compound  symmetry  case  theory  remark  result
4H-SiC  P63mc  Cl on C's site next to P on C's site, 4H polytype, charge -1, spin 1/2, on the hexagonal site of C and the quasi-cubic site of C, about C1 symmetry, nucleus: C with 4 Si at 1.83 to 1.89 Å, 1.83 Å from the atom with the most spin  HSE06  probably depends on the cell's size  isotropic ¹³C hyperfine coupling a 29.6 MHz; axial ¹³C hyperfine coupling b (A∥ = a + 2b) 1.90 MHz; net spin on the atom (in its Voronoi cell) 0.030 electrons; net s spin on the atom (in its PAW sphere) 0.004 electrons; net p spin on the atom (in its PAW sphere) 0.005 electrons
cubic diamond (carbon)  -  substitutional Be impurity paired with interstitial C (Be_{C}–C_{i}), charge -1, spin 1/2, about C1 symmetry, nucleus: C with 4 C at 1.49 to 1.56 Å, 2.17 Å from the atom with the most spin  DD-PBE0 on HSE06 geometries  this charge is never the stable one  isotropic ¹³C hyperfine coupling a 40.9 MHz; axial ¹³C hyperfine coupling b (A∥ = a + 2b) 4.10 MHz; net spin on the atom (in its Voronoi cell) 0.034 electrons